Simulation summary

B3LYP-D4/C-PCM predicts that the first transition state in the aqueous cleavage of the Si-Si bond of Si(SiH3)F2-SiH3 (a cluster model of silicon) by HF with H3O⁺ (3 further explicit waters, etchant at 1 mol/L, its parts already together, associative path; at this point: Si-F forms and H transfer) has a Si-Si distance (bond to the leaving group) of 2.343 Å, a magnitude of the imaginary frequency of 153 cm-1, a Si-F distance (forming bond) of 2.280 Å and an angle between the forming bond and the bond to the leaving group of 78 degrees.
ωB97M-V//ωB97X-D3(BJ) gives the gas-phase dissociation RhF(NH2)⁺ → RhF + NH2⁺ (remark: not checked against measurements; a ground state's spin is unsure) a dissociation energy at 0 K of 4.63 eV.
optB88-vdW//r2SCAN+rVV10 gives the reaction [C6H5N]H* + HfCl4 → [C6H5N]HfCl3* + HCl at a full inhibitor layer of aniline (bound by aniline → C6H6N* + ½ H2; 4.5 per nm²), less one molecule per cell, on bare TiN(100) (1.78 nm² cell) (remark: not checked against measurements) a reaction energy (from the separated reactants to the separated products) of 0.99 eV.
r²SCAN predicts that Zn on Ce's site in ceria (CeO2) in Fm-3m has a distance from the Zn atom to its nearest neighbour, O (charge +4) of 1.93 Å, a displacement of the Zn atom from the lattice site (charge +4) of 0.76 Å, a distance from the Zn atom to its nearest neighbour, O (charge +3) of 1.97 Å, a displacement of the Zn atom from the lattice site (charge +3) of 0.68 Å, a distance from the Zn atom to its nearest neighbour, O (charge +2) of 1.97 Å and a displacement of the Zn atom from the lattice site (charge +2) of 0.57 Å.
r²SCAN predicts that wurtzite AlN with 12.5% Mg and 12.5% Zr on the cation sublattice (σ = 0, Al$_{36}$Mg$_6$Zr$_6$N$_{48}$ SQS (one configuration), homogeneous P reversal, wurtzite → h-BN-like → inverted wurtzite) (remark: not checked against measurements) has a switching barrier of 130.0 meV per formula unit, an energy of the reversed state relative to the start, with the dopants left in place of -6.1 meV per formula unit and a spontaneous polarization (half the charge switched along c) of 117.9 μC/cm².
r2SCAN+rVV10 predicts that tetragonal P42/nmc ZrO$_2$ with Ge substituting 6.25% of the cations (coherent with the (111) plane of the polar phase at +2% biaxial strain, in its own most stable orientation, one SQS supercell (Zr$_{30}$Ge$_2$O$_{64}$)) (remark: the tetragonal cell is distorted, and is tetragonal only on average) has an effective coordination number of Ge of 4.0, a mean bond length of Ge of 1.796 Å, an effective coordination number of Zr of 6.3, a mean bond length of Zr of 2.140 Å, an effective coordination number of O of 3.0 and a mean bond length of O of 2.100 Å.
B2GP-PLYP-D3(BJ)//ωB97X-D3(BJ) gives gaseous RuH2Cl⁺ (quintet, rearranged, cation of: chlorodihydridoruthenium) (remark: a ground state's spin is unsure) an electronic energy of the triplet relative to the quintet of 0.28 eV.
LDA predicts that wurtzite Ga$_{0.75}$Sc$_{0.25}$N containing 4.17 at.% indium relative to total cations (zero pressure, one Ga$_{34}$Sc$_{12}$In$_2$N$_{48}$ SQS) (remark: not checked against measurements) has an electromechanical coupling kt² of 7.6 %.
HSE06 on r2SCAN geometries gives an O atom (bonded to 2 In and 1 Ga; 3.36 Å from the defect) at interstitial H (charge +1; as a hydroxyl; nearest metals Zn at 2.5 Å, In at 2.6 Å, Ga at 2.6 Å, In at 2.7 Å and In at 3.0 Å) in amorphous In-Ga-Zn-O (In:Ga:Zn = 4:1:1) (remark: such values missed their lab check; a learned potential made the glass) a quadrupole coupling C_Q of ¹⁷O of 5.00 MHz.
scalar-relativistic CCSD(T) predicts that an isolated pair of neutral Se and Re atoms (lowest electronic state found, relative to the separate atoms) (remark: not checked against measurements; lacks spin-orbit coupling, which matters here) has an interaction energy (1.6 Å apart) of 10.37 eV, an interaction energy (1.8 Å apart) of 1.670 eV, an interaction energy (2 Å apart) of -1.676 eV and an interaction energy (2.2 Å apart) of -2.774 eV.
RPBE//r2SCAN+rVV10 gives the reaction GeCl2(g) + H* → GeHCl2* (insertion in a surface bond) at a surface Ge atom next to Si on H-passivated Si(001)-2×1 (calculated in a cell of 2.36 square nanometers) (remark: not checked against measurements) an activation barrier (from the adsorbed state) of 1.06 eV, a transition-state energy (relative to the separated reactants) of 1.32 eV, a reverse barrier of 1.65 eV and an overall barrier (largest rise from any state to a later one) of 1.32 eV.
CCSD(T)//ωB97X-D3(BJ) predicts that dissociative electron capture by gaseous SiOCl$_2$ to give SiOCl + Cl⁻ (remark: not checked against measurements) has a thermochemical threshold energy at 0 K of 0.79 eV.